Simulation summary

Task: estimate the HSE06 (relaxed in HSE06) result for a single water molecule incorporated molecularly or as two hydroxyl groups in amorphous indium gallium zinc oxide (In:Ga:Zn = 3:1:1) (at a site beside a void where it rests at charge 0 as two hydroxyls, with O bonded to Ga at 1.89 Å, In at 2.23 Å, and O bonded to Ga at 1.97 Å, In at 2.23 Å) (remark: a learned potential made the glass; not checked against measurements, and a related check on crystals missed; one site in one model).
Answer: energy as two hydroxyls less that as the whole molecule -0.23 eV

Q: What does DD-PBE0 give for one added water molecule (whole or as two hydroxyls) in amorphous In-Ga oxide (In:Ga = 2:1) (at a site beside a void where it rests at charge 0 as two hydroxyls, with O bonded to In at 2.16 Å, In at 2.20 Å, In at 2.46 Å, and O bonded to Ga at 2.07 Å, Ga at 2.09 Å, In at 2.38 Å) (remark: a learned potential made the glass; not checked against measurements, and a related check on crystals missed; one site in one model)?
A: The energy as two hydroxyls less that as the whole molecule is -0.81 eV.